First-principles data

ZnIn2SnO6 (Ibca) by DFT-r2SCAN → shear modulus 65 GPa, Young's modulus 173 GPa
interface of Ga0.875In0.125P with Al0.8125Ga0.1875As0.125P0.875, strained to AlP (001) by HSE06 with spin–orbit coupling → electron barrier from the first layer into the second -0.440 eV, hole barrier from the first layer into the second 0.416 eV, computed first layer's gap 2.16 eV, computed second layer's gap 2.14 eV
Y3Al5O12(110) (Ia-3d) grown on CdSe(110) (F-43m) by r²SCAN+rVV10 with HSE06 band edges → valence offset (film less substrate) -1.81 eV, conduction offset (film less substrate) 3.04 eV
ZrOsGe (P-62m) by DFT-r2SCAN → volume 17 Å³ per atom
amorphous Al0.9Hf0.1O1.13N0.28 on GaN by r²SCAN with hybrid band edges (remark: a learned potential made the glass; this method failed a lab check: barrier for electrons) → electron barrier 1.95 eV
TiSi on AlGaSb2(110) by DFT-r2SCAN → interface energy 0.985 J/m²
Ti5Si3 on InAlP2(001) by r²SCAN with HSE06 band edges (remark: this method failed a lab check: a barrier's change between two contacts on one III–V crystal; this method failed a lab check: a barrier's change between two nitrides or other such compounds on Si or Ge) → electron barrier 1.24 eV, hole barrier 0.990 eV
PbBi2Te4/WSi2N4 van der Waals heterostructure by r²SCAN+rVV10 → binding energy 16.2 meV/Å², spacing 3.53 Å, interface dipole 0.147 eV
Mo(100) (Im-3m) on a MnF2(100) (P4_2/mnm) substrate by r²SCAN+rVV10 → shortest distance across 2.06 Å, interface dipole -1.55 eV
V8N(100) (P4_2/mnm)/LaAlO3(11-20) (R-3c) by r²SCAN+rVV10 with HSE06 band edges (remark: this method failed a lab check: a barrier's change between two metals on one substrate) → electron barrier 1.00 eV, hole barrier 4.24 eV
Dy(10-10) (P6_3/mmc) on a ZnSe(110) (F-43m) substrate, coincidence cell 2 by r²SCAN+rVV10 (remark: this method failed a lab check: work of separation) → work of separation 1.97 J/m²
GaNbF6 (R-3), (10-11) surface by DFT-r2SCAN (remark: perhaps lowered by a distortion) → surface energy 0.1 J/m²